harmonic transition-state theory on RPBE//rev-vdW-DF2 predicts that HCHO(ads) → CH2(ads) + O(ads) on Me-amd-precovered (2.5 nm⁻²) Ir(111) (1.61 nm² cell, Me-amd: N,N'-dimethylacetamidinate) has a lg(k_fwd/s⁻¹) at 200 °C of 1.7, a lg(k_fwd/s⁻¹) at 300 °C of 3.6, a lg(k_fwd/s⁻¹) at 400 °C of 5.1 and a lg(k_rev/s⁻¹) at 300 °C, site-normalised, unit coverages of 3.2.
r2SCAN+rVV10 predicts that Ba-doped polar orthorhombic Hf0.5Zr0.5O2 (Pca2₁) with Ba on 3.12% of cation sites and charge-compensating vacancies on 1.56% of O sites (film orientation (001), biaxial strain -1%, one Zr16Hf15BaO63 SQS, switching path: uniform, via tetragonal) has a mean anion displacement relative to the cations of 0.523 angstrom and a Z* of an anion averaged over its travel of -2.01 e.
HSE06 on r2SCAN+rVV10 geometries gives an antiparallel MgBr2/ZrSe2 heterobilayer with AbC AcB stacking (MgBr2 on top) (site order bottom to top, uppercase = anion, coherently strained layers) (remark: not checked against measurements) an energy of the valence band top at the Gamma point measured from the vacuum level above of -6.132 eV, a layer 1 contribution to the VBM (layers counted from the bottom) of 100 %, a layer 2 contribution to the VBM (layers counted from the bottom) of 0.00 %, a CB edge position (M point) vs. top vacuum level of -4.896 eV, a layer 1 character of the conduction-band minimum (bottom layer = 1) of 100 % and a layer 2 character of the conduction-band minimum (bottom layer = 1) of 0.00 %.
LC-ωPBE-D3(BJ)/SMD//B3LYP-D4 with no outer waters predicts that the formation of [Fe(C8H4O4)(H2O)4]⁺ from [Fe(H2O)6]³⁺ and C8H4O4²⁻ in aqueous solution with release of 2 H2O (ligand, in any protonation state: phthalate) (remark: the same calculation in ωB97M-V/SMD missed its lab check; the method's mean absolute error on like measurements is 10.4 log units) has a lg K for complex formation at 25 °C of 25.5.